Calculated properties

1. monoclinic C28H20N2O4 [No. 15], under 3 GPa pressure: HSE06+D3(BJ) computed min. direct gap 1.853 eV
2. Na2TiF6 [P-31m], on the lattice of Ag2TiF6: DD-PBE0 computed min. direct gap 10.45 eV
3. triclinic C6H6In2F2O4 [No. 2], under 2 GPa pressure: LDA computed min. direct gap 3.138 eV
4. orthorhombic Cs2AuBi [No. 63], -1.5% (001) biaxial strain: HSE06 computed min. direct gap 1.308 eV, E(ε) − E(0) 1.582 meV atom⁻¹, average in-plane normal stress (+ tensile, − compressive) -0.381 GPa
5. CaC2 [P-1]: HSE06@PBE computed min. direct gap 3.837 eV
6. NaGaSbH [P63mc]: HSE06 computed min. direct gap 1.775 eV, median ħω of optical transitions 4.162 eV
7. C4Br4S3 [P-1], on the lattice of C4Cl4S3: HSE06+D3(BJ) computed min. direct gap 2.510 eV
8. monoclinic ZrPtS4 [No. 10], uniaxial strain ε = -1% along [001]: GW (G0W0@HSE06) computed min. direct gap 2.132 eV